Calculated properties

At the r2SCAN level, Li2BeCl4 (I-42d) shows a modulus of rigidity (G) of 8 GPa and an elastic modulus of 20 GPa.
According to r2SCAN, Co2ZnGa (I4/mmm) has a ΔHf of -0.07 eV atom⁻¹.
According to r2SCAN+U+rVV10, Fe3TeI4 (P2_13) has a ρ of 4.63 g/cc and a formation energy ΔEcp relative to the most competing phases of 96 meV/atom.
At the LAK level, LiCaP (P6_3/mmc) shows a ρ of 2.24 g/cc and a formation energy ΔEcp relative to the most competing phases of 21 meV/atom.